* ordered Na0.5Li0.5InTe2 (space group I422): DFT-PBEsol volume 29 Å³ per atom